decomposition of adsorbed Mo(CH2CHCHCH2)2 to adsorbed Mo(CH2CHCHCH2) and adsorbed CH2CHCHCH2 on the Mo(110) surface by rev-vdW-DF2 (remark: this method puts whole depositions too far uphill) => reaction energy at infinite separation of the adsorbed species -0.13 eV
O-transfer step from adsorbed CHCHO to the Ru(0001) surface, CHCHO* → C2H2* + O* by rev-vdW-DF2 (remark: not checked against measurements) => reaction energy at infinite separation of the adsorbed species -1.12 eV
dissociation of adsorbed CHC into adsorbed CH and adsorbed C on the Si-terminated (112) surface of tetragonal MoSi2 by RPBE//rev-vdW-DF2 (remark: not checked against measurements; the surface itself rearranges) => reaction energy at infinite separation of the adsorbed species 0.65 eV
Si0.5Ge0.5(100)-2×1 surface with one hydrogen atom bonded to each end of every dimer, reaction Si-H* + BCl3 → Si-Cl* + BHCl2, surface cell area 1.22 nm² by r²SCAN+rVV10 (remark: not checked against measurements; one random arrangement of the alloy) => ΔE_r for forming the adsorbed products from the non-interacting reactants -0.39 eV, overall reaction energy, separated reactants to separated products -0.23 eV, desorption energy of the gaseous by-product 0.16 eV
the reaction Ti(Cp)* → Ti(cyclo[CCHCHCHCH])* + H* on N/Ti-terminated TiN(100) by RPBE//rev-vdW-DF2 (remark: this method puts whole depositions too far uphill) => reaction energy at infinite separation of the adsorbed species 1.21 eV
reaction Zr(CH2)* → Zr* + CH2* on Si-terminated ZrSi2(021) (axes c < a < b) by RPBE//rev-vdW-DF2 (remark: this method puts whole depositions too far uphill) => reaction energy at infinite separation of the adsorbed species -0.18 eV
hydroxylated monoclinic ZrO2(-111) facet bearing 4.5 bridging OH groups per square nanometer, reaction [C6H5N]H* + HfCl4 → [C6H5N]HfCl3* + HCl at a full inhibitor layer of aniline (bound by aniline + OH* → C6H6N* + H2O; 2.3 per nm²), less one molecule per cell,, surface cell area 1.33 nm² by optB88-vdW//r²SCAN+rVV10 (remark: not checked against measurements) => overall reaction energy, separated reactants to separated products -1.24 eV
elementary step CH3CH* + O* → CH3C* + OH* on Rh(211) by r²SCAN+rVV10//rev-vdW-DF2 (remark: not checked against measurements; the slab's lower magnetic state isn't used) => reaction energy at infinite separation of the adsorbed species -0.82 eV
amorphous Si3N4 with 4.3 NH2 and 4.3 NH per 100 Å² of surface, reaction N-H* + MoCl5 → N-MoCl4* + HCl at a full inhibitor layer of acetic acid (bound by AcOH + NH2* → C2H3O2* + NH3; 4.3 per nm²), less one molecule per cell,, surface cell area 1.16 nm² by rev-vdW-DF2//r²SCAN+rVV10 (remark: not checked against measurements; its edge-sharing tetrahedra may be unusually reactive; one patch of a glass that a learned potential made; the slab has a lower form) => overall reaction energy, separated reactants to separated products -0.42 eV
SiClF2* → SiF2* + Cl* on Ni/Si-terminated NiSi(111) by r²SCAN+rVV10//rev-vdW-DF2 (remark: not checked against measurements) => reaction energy at infinite separation of the adsorbed species -0.53 eV
*SiH2N(CH3)2 → *N(CH3)2 + *SiH2 on the Si-terminated (110) facet of Mo3Si by optB88-vdW//rev-vdW-DF2 (remark: not checked against measurements) => reaction energy at infinite separation of the adsorbed species 0.29 eV
amorphous WO3 with 4.1 OH per nm² (a model of tungsten's native oxide), reaction O-H* + Si(nPr)(OMe)3 → O-Si(nPr)(OMe)2* + MeOH (Si(nPr)(OMe)3 = trimethoxy(propyl)silane), 1.46 nm² cell by rev-vdW-DF2//r²SCAN+rVV10 (remark: not checked against measurements; one patch of a glass that a learned potential made) => ΔE_r for forming the adsorbed products from the non-interacting reactants -1.56 eV, overall reaction energy, separated reactants to separated products -0.71 eV, net reaction energy with reactants and products at infinite separation and the surface annealed -0.86 eV, desorption energy of the gaseous by-product 0.85 eV
SiH2I2* ⟶ SiHI2* + H* at the Si-terminated (011) facet of RhSi (MnP structure type, lattice constants b < a < c) by optB88-vdW//rev-vdW-DF2 (remark: not checked against measurements) => reaction energy at infinite separation of the adsorbed species -1.31 eV
W(110) with 5.3 Cl per nm² on its terrace, etch step *WOCl2 + *Cl → WOCl3(g) (the W is an adatom, and takes Cl from the terrace), 1.13 nm² cell by r²SCAN+rVV10 (remark: not checked against measurements) => ΔE_r for forming the adsorbed products, before they desorb 0.43 eV, energy change to the adsorbed product in its lowest-energy binding mode found 0.10 eV
dissociation of adsorbed RuF3 into adsorbed RuF2 and adsorbed F on the Ru/Si-terminated (110) surface of CsCl-type RuSi by RPBE//rev-vdW-DF2 (remark: this method puts whole depositions too far uphill) => reaction energy at infinite separation of the adsorbed species -0.44 eV
the reaction AlH2(N(CH3)2)* → AlH(N(CH3)2)* + H* on Al/Rh-terminated RhAl(110) by rev-vdW-DF2 (remark: this method puts whole depositions too far uphill) => reaction energy at infinite separation of the adsorbed species -0.12 eV